DFT results

Calculations on ordered In0.5Ga0.5P (Cm, no. 8) with LDA (remark: doubtful: it includes the strain energy of another functional's geometry) yield a formation energy of -0.3 eV/atom.

Calculations on silicon substituting for aluminum in MgCu2-type Al2Sc (1 of 16 replaced) with PBEsol yield an electronic density of states near the Fermi level (within about 0.4 eV) of 0.513 states/eV per atom.

Calculations on gallium substituting for aluminum (next to 3 Ag, 6 Al and 3 Co) in Al2AgCo2 (R3m, no. 160) (1 of 14 replaced) with r²SCAN+rVV10 (remark: doubtful: the cells may be in different spin or electronic states, so their differences needn't come from the stated change) yield an electronic density of states near the Fermi level (within about 0.4 eV) of 0.537 states/eV per atom, a spin polarisation in the vicinity of the Fermi level of -38.37 % and a net spin magnetic moment per cell of 20.52 μ_B.

With r²SCAN, we obtain for a (110) slab of HfTiCN (P4/mmm, no. 123) (11.0 Å thick film) a surface energy per unit area of 1.6 J m⁻².

Calculations on Nb substituting for Ag in hcp Ag (P63/mmc) (1 in 36) with PET-OMat-S (machine-learned potential) yield a substitution energy of 1.7 eV.

With SCAN+rVV10, we obtain for ordered Ba0.5Sr0.5InP (Imma, no. 74) (remark: doubtful: it includes the strain energy of another functional's geometry) a formation energy of -0.8 eV/atom.

With HSE03, we obtain for S substituting for C in Ti2AlC MAX phase (P63/mmc) (1 in 8) an electronic density of states near the Fermi level (within about 0.4 eV) of 0.351 states/eV per atom.

With r²SCAN, we obtain for Fe3Ti2As2 (R3m, no. 160) a calculated largest spacing between adjacent energy levels near the Fermi level of 0.990 eV and a calculated highest occupied to lowest unoccupied eigenvalue gap of 0.990 eV.

With r²SCAN, we obtain for the (100) surface of MgCd2O3 (Cmc21) (10.5 Å film) a valence band maximum below the vacuum level of 6.0 eV.

Calculations on a (100) film of La2Ru2Ga2C (about 13 Å thick (on the ordered crystal's own axes), with Si for the outermost Ga) with r²SCAN yield an electronic density of states near the Fermi level (within about 0.2 eV) of 0.690 states/eV per atom.

With r²SCAN, we obtain for zinc substituting for aluminum in AlGa4Co (I4/mcm, no. 140) (1 of 4 replaced) a lattice parameter a of 6.212 Å, a lattice constant c of 9.481 Å, an average distance from the dopant site to its 2 nearest neighbors of 2.415 Å and a lattice volume change on a per-atom basis of -0.624 %.

With r²SCAN, we obtain for the (11-20) surface of RhNiCu2 (R-3m) (6.4 Å film) an E_vac − EF of 4.6 eV.

Calculations on a (100) slab of Bi2Ba4O (I4mm, no. 107) (10.4 Å thick film) with r²SCAN yield a surface energy per unit area of 0.6 J m⁻².

With r²SCAN+D3(BJ)+SOC, we obtain for Ga substituting for B (next to 1 As and 3 P) in Al3B3P4As2 (Cm) (1 in 6) a substitution energy of -1.3 eV.

Calculations on a (100) slab of FeBaSi3 (I4mm, no. 107) (8.5 Å thick film) with HSE06 (remark: doubtful) yield an E_vac − EF of 3.2 eV.

Calculations on a (101) slab of Cr8Mo (I4/mmm, no. 139) (5.4 Å thick film) with r²SCAN yield a surface energy per unit area of 3.7 J m⁻².

With LDA, we obtain for CoSc2As (Amm2, no. 38) a calculated band gap Eg of 0.0 eV.

Calculations on IrRuMgGe (F-43m, no. 216) with LDA (remark: doubtful: it includes the strain energy of another functional's geometry) yield a formation energy of -0.3 eV/atom.

Calculations on a neutral vacant germanium site in ZrLaGe (I4/mmm, no. 139) (supercell size: 30 atoms, reference: pure elements) with vdW-DF-cx (remark: doubtful: it includes the strain energy of another functional's geometry) yield an energy of formation of 3.5 eV.

Calculations on Sc2Se3 (Pnma, no. 62) with PET-MAD-S 1.6 (machine-learned potential) yield an atomic volume of 21 Å3/atom.

Calculations on a (11-20) slab of PtMg4Si2 (R-3m, no. 166) (4.4 Å thick film) with r²SCAN yield a mean NN distance of 2.527 Å, a z_max − z_min of the slab's atomic positions of 2.275 Å and a separation of the closest pair of atoms of 2.381 Å.

Calculations on RbCrCl3 (C2/c) with r²SCAN+rVV10 (remark: not the ground state) yield a magnetization M of 0.8 μ_B/atom.

With rVV10, we obtain for a neutral interstitial oxygen atom in AlBNP (R3m, no. 160) (supercell size: 64 atoms, reference: pure elements) an energy of formation of -2.1 eV.

With r²SCAN, we obtain for Pd9CrTa2 (P4/mmm, no. 123) an electronic density of states near the Fermi level (within about 0.4 eV) of 0.387 states/eV per atom, a spin polarisation in the vicinity of the Fermi level of 40.19 % and a maximum site-projected spin moment of 3.825 μ_B.

Calculations on tin substituting for zinc in ZnSiO3 (Ibam, no. 72) (1 of 8 replaced) with HSE06 (remark: doubtful: it includes the strain energy of another functional's geometry) yield a substitution energy of 2.1 eV.

With HSE06, we obtain for a neutral ruthenium-on-zirconium antisite in GaPdRuZr (I-4m2, no. 119) (supercell size: 32 atoms, reference: pure elements) (remark: doubtful: it includes the strain energy of another functional's geometry) an energy of formation of 2.8 eV.

With PBEsol, we obtain for the (11-20) surface of Fe5Pt (R-3m) (3.9 Å film) (remark: not the ground state) a surface energy per unit area of 1.4 J m⁻².

Calculations on Zr3Ni4Bi2Sb2 (I-42m) with PBEsol yield a direction-averaged hole mass mh (harmonic mean) of 0.555 m₀.

Calculations on boron substituting for silicon in wurtzite-stannite ZnCu2SiSe4 (1 of 4 replaced) with r²SCAN yield a lattice parameter a of 7.632 Å, a unit-cell parameter b of 6.736 Å, a lattice constant c of 6.417 Å, an average distance from the dopant site to its 4 nearest neighbors of 2.094 Å and a lattice volume change on a per-atom basis of -2.420 %.

Calculations on the (11-20) surface of LaFe (R-3m) (3.9 Å film) with HSE06 (remark: doubtful: the result may owe much to the strain of another method's geometry) yield a magnetization M of 0.5 μ_B/atom.

With HSE06+D3, we obtain for ordered InSe0.5S0.5 (Pmn21, no. 31) a calculated band gap Eg of 1.5 eV.

With rev-vdW-DF2, we obtain for Ta4PtSnTe12 (P-1, no. 2) an electronic density of states near the Fermi level (within about 0.4 eV) of 0.519 states/eV per atom and a mixing energy relative to PtTa2Te6 and SnTa2Te6 in the C2/m structure of 8.204 meV per atom.